Simulation summary

## LiNb2O5 (space group Cmcm), compare: mixture
DFT (PBEsol) results
volume in PBEsol: 12.40 Å³ per atom
formation energy in PBEsol: -2.590 eV per atom